Computed values

With SCAN, we obtain for Ag2 Ba1 Mg1 O8 V2 (P-3, No. 147) (remark: doubtful: it includes the strain energy of another functional's geometry) an enthalpy of formation of -2.4 eV atom⁻¹.

With r2SCAN+SOC, we obtain for Al2 Hg4 Y3 (C2/m, No. 12) (remark: doubtful: it includes the strain energy of another functional's geometry) an enthalpy of formation of -0.6 eV atom⁻¹.

Calculations on Lu2 Nb1 O7 Ti1 (Cmcm, No. 63) with PBEsol yield an enthalpy of formation of -3.0 eV atom⁻¹.

With r2SCAN+D3(BJ), we obtain for Hf1 Pt1 S6 Sn1 (P3m1, No. 156) an enthalpy of formation of -1.0 eV atom⁻¹.